First-principles data

DFT (r2SCAN) predicts that TaAl3 (I4/mmm) (D022 structure, in biaxial tension in (100), equal strains in the plane, free along its normal) (remark: past the first instability in r2SCAN) has an in-plane normal stress (along [010], at the highest stress, positive in tension) of 14.2 GPa, an in-plane normal stress (perpendicular to [010] in the plane, at the highest stress, positive in tension) of 19.1 GPa, a shortest Ta-Al distance (among the unstrained crystal's neighbours, at the highest stress) of 2.75 Å, a longest Ta-Al distance (among the unstrained crystal's neighbours, at the highest stress) of 3.18 Å, a shortest Al-Al distance (among the unstrained crystal's neighbours, at the highest stress) of 2.76 Å and a longest Al-Al distance (among the unstrained crystal's neighbours, at the highest stress) of 3.12 Å. DFT (r2SCAN) gives PtAl2 (Fm-3m) (fluorite-type structure, in biaxial tension in (110), equal strains in the plane, free along its normal) (remark: past the first instability in r2SCAN) an in-plane normal stress (along [001], at the highest stress, positive in tension) of 3.42 GPa, an in-plane normal stress (perpendicular to [001] in the plane, at the highest stress, positive in tension) of 7.50 GPa, a shortest Al-Al distance (among the unstrained crystal's neighbours, at the highest stress) of 2.85 Å, a longest Al-Al distance (among the unstrained crystal's neighbours, at the highest stress) of 3.35 Å, a shortest Pt-Al distance (among the unstrained crystal's neighbours, at the highest stress) of 2.56 Å and a longest Pt-Al distance (among the unstrained crystal's neighbours, at the highest stress) of 2.61 Å.